Simulation summary

Cs2S3 (Cmc21), on the lattice of Cs2Se3 by DFT (LDA) => direction-averaged hole mass m$_{h}$ (harmonic mean) 4.680 m_0
boron nitride (P6$_{3}$/mmc, no. 194), under biaxial strain of +1% in the (0001) plane, other dimensions fixed by rVV10 (remark: doubtful) => direction-averaged hole mass m$_{h}$ (harmonic mean) 1.176 m_0
NbBiSr$_{2}$O$_{6}$ (Pmm2, no. 25) by DFT-PBE (remark: doubtful) => direction-averaged hole mass m$_{h}$ (harmonic mean) 1.079 m_0
HfSi$_{3}$C$_{4}$ (P3m1, no. 156) by DFT-PBE => direction-averaged hole mass m$_{h}$ (harmonic mean) 2.363 m_0
Sr3MgNb2O9 (P-3m1) by RPBE (remark: doubtful) => direction-averaged hole mass m$_{h}$ (harmonic mean) 1.297 m_0
TaInSn$_{2}$O$_{6}$ (P4/mmm, no. 123) by mBJ => direction-averaged hole mass m$_{h}$ (harmonic mean) 0.666 m_0
ordered WSe$_{1.5}$S$_{0.5}$, atomically thin sheet, under an in-plane biaxial strain of +0.5% by GFN1-xTB (tight binding) => direction-averaged hole mass m$_{h}$ (harmonic mean) 0.777 m_0, strain energy 0.599 meV/atom, mean in-plane stress (σ$_{xx}$ + σ$_{yy}$)/2 (negative in compression) 0.619 N/m
Zr$_{2}$LaKO$_{6}$ (P4/mmm, no. 123) by DFT (r2SCAN) (remark: doubtful) => direction-averaged hole mass m$_{h}$ (harmonic mean) 1.605 m_0